First-principles data

| compound | symmetry | theory | result |
|---|---|---|---|
| Ti4NbC4 | No. 12 | r2SCAN meta-GGA | lowest principal value of ρe-ph at 300 K from the r2SCAN functional 16.93 μΩ-cm; resistivity anisotropy ρ_max/ρ_min (r2SCAN) 1.86; r2SCAN electron-phonon resistivity at 77 K in the Ziman approximation 1.05 μΩ-cm; temperature coefficient of resistivity (TCR) due to electron-phonon scattering at 300 K 0.498 % per K; electron transport lifetime τtr at 300 K (Drude model, r2SCAN) 22.9 fs; intraband plasma energy at the r2SCAN level 3.24 eV |
| Pt3Pb2Te2 | No. 59 | r2SCAN meta-GGA | formation enthalpy -0.34 eV/atom |